Calculated properties

* Pb3Mg2Se5 (space group R-3m): HSE06 lattice constant a 4.144 Å, lattice constant c 51.73 Å, density 6.895 g/cm³, mean distance to the nearest neighbour 2.921 Å, shortest distance from Se to its first shell of neighbours 2.797 Å, longest distance from Se to its first shell of neighbours 3.065 Å
* MgRuGa (space group Cmcm): r2SCAN lattice constant a 4.398 Å, lattice constant c 4.481 Å, density 6.921 g/cm³, mean distance to the nearest neighbour 2.543 Å
* MnHg3Se4 (space group P-43m), spins alternating (111) planes: PBEsol lattice constant a 6.043 Å, density 7.319 g/cm³, mean distance to the nearest neighbour 2.553 Å
* MnFe6Ge6 (space group P6/mmm), uniaxial strain ε = -1% along [11-20]: r2SCAN lattice constant a 5.010 Å, lattice constant c 8.117 Å, density 7.824 g/cm³, mean distance to the nearest neighbour 2.518 Å, shortest distance from Mn to its first shell of neighbours 2.747 Å, longest distance from Mn to its first shell of neighbours 3.215 Å
* K5AgO2Se (space group P4/mmm): HSE06 lattice constant a 5.278 Å, lattice constant c 9.269 Å, density 2.664 g/cm³, mean distance to the nearest neighbour 2.532 Å, shortest distance from O to its first shell of neighbours 2.011 Å, longest distance from O to its first shell of neighbours 2.011 Å
* HfTiSSe3 (space group Pm): r²SCAN+rVV10 lattice constant a 6.072 Å, lattice constant b 3.624 Å, lattice constant c 6.270 Å, density 5.962 g/cm³, mean distance to the nearest neighbour 2.524 Å, β of the conventional cell 90.07 °
* V3Te2Se4 (space group Cm): r²SCAN+D3(BJ) lattice constant a 13.79 Å, lattice constant b 3.398 Å, lattice constant c 8.775 Å, density 6.281 g/cm³, mean distance to the nearest neighbour 2.470 Å, β of the conventional cell 111.4 °
* MnFeCo2Ni6 (space group P21/m): PBEsol lattice constant a 7.822 Å, lattice constant b 3.472 Å, lattice constant c 7.855 Å, density 9.042 g/cm³, mean distance to the nearest neighbour 2.436 Å, β of the conventional cell 90.34 °